Calculated properties

compound, case, method, remark, result
reactant complex of the gas-phase protolysis MnCp2 + CH3C(O)OH → Mn(CH3C(O)O)Cp + CpH, sextet, ωB97X-D3(BJ), -, Hirshfeld charge of the first reactant fragment -0.14 e; N_α − N_β on the first reactant fragment 4.94
an intermediate of the gas-phase ligand exchange RuCl4 + AlI3 → RuCl3I + AlClI2, "singlet, with both the old and the new bonds", ωB97X-D3(BJ), spin-contaminated, Hirshfeld charge of the first reactant fragment -0.11 e
exit-channel complex of the protolysis RhCl3(g) + HBr(g) → RhBrCl2(g) + HCl(g), singlet, ωB97X-D3(BJ), -, Hirshfeld charge of the first reactant fragment 0.00 e
exit-channel complex of the protolysis RuHF4(g) + H2(g) → RuH2F3(g) + HF(g), quartet, ωB97X-V, -, Hirshfeld charge of the first reactant fragment -0.21 e; N_α − N_β on the first reactant fragment 2.76